Simulation summary

| crystal | space group | case | experiment | functional | result |
|---|---|---|---|---|---|
| MgCdZnO3 | P3m1 | La substituting for Mg, 1 in 4 | - | PBE+D4 | calculated width of the largest electronic gap close to E<sub>F</sub> 0.593 eV; calculated E<sub>LUMO</sub> − E<sub>HOMO</sub> 0.000 eV |
| zinc-blende GaAs | F-43m | (110) surface, 6.1 Å film | electron affinity 4.07 eV (single crystal, (110) face, photoelectric threshold minus gap) | HSE06@PBE | conduction band minimum below the vacuum level 4.53 eV |
| Al<sub>3</sub>In<sub>2</sub>N<sub>6</sub>Sc | P31m | - | - | PET-OMat-S (machine-learned potential) | bulk elastic modulus 150 GPa |
| Al<sub>2</sub>AuCoIn<sub>2</sub>(11-20) surface | R-3m | thickness t = 4.2 Å | - | PET-OMat-S (machine-learned potential) | surface energy per unit area 0.90 J/m² |